| Formula | Symmetry | Case | Functional | Result |
|---|---|---|---|---|
| Y2CBr2 | R-3m | freestanding sheet, 2-layer | HSE06+D3 | ⟨d_NN⟩ 2.675 angstrom; thickness t measured between outermost atomic centres 16.39 angstrom; mean layer spacing 9.905 angstrom |
| In3Ti2(1 0 0) surface | P4/m | thickness t = 10.1 Å | r²SCAN | ⟨d_NN⟩ 2.914 angstrom; vertical distance between the film's topmost and bottommost nuclei 9.401 angstrom; separation of the closest pair of atoms 2.857 angstrom |
| Hg3BeS4(1 0 0) surface | I-42m | thickness t = 14.0 Å | HSE | ⟨d_NN⟩ 2.252 angstrom; vertical distance between the film's topmost and bottommost nuclei 14.39 angstrom; separation of the closest pair of atoms 2.037 angstrom |
| CuO2 | R-3m | freestanding sheet, 4-layer | r2SCAN+D3(BJ) | ⟨d_NN⟩ 1.916 angstrom; thickness t measured between outermost atomic centres 13.87 angstrom; mean layer spacing 4.003 angstrom |
| CdZn2S2Se | P63mc | (10-10) surface, 3.4 Å film | HSE | ⟨d_NN⟩ 2.311 angstrom; vertical distance between the film's topmost and bottommost nuclei 2.256 angstrom; separation of the closest pair of atoms 2.252 angstrom |
| Ag2La2O5(1 0 0) surface | C2/m | thickness t = 18.4 Å | r²SCAN | ⟨d_NN⟩ 2.154 angstrom; vertical distance between the film's topmost and bottommost nuclei 16.75 angstrom; separation of the closest pair of atoms 2.058 angstrom |
| Sn2RhLa6(10-10) surface | P-62m | thickness t = 7.3 Å | r²SCAN | ⟨d_NN⟩ 3.059 angstrom; vertical distance between the film's topmost and bottommost nuclei 6.166 angstrom; separation of the closest pair of atoms 2.922 angstrom |
| TiZr2Mg(1 1 0) surface | P4/mmm | thickness t = 4.3 Å | r²SCAN | ⟨d_NN⟩ 2.829 angstrom; vertical distance between the film's topmost and bottommost nuclei 2.056 angstrom; separation of the closest pair of atoms 2.728 angstrom |